PdZn3 (I4/mmm) by optB86b-vdW → volume 14.1 Å³/atom
CaO2 (C2/c), -3% biaxial strain in the (001) plane by DFT-LDA → volume 11.3 Å³/atom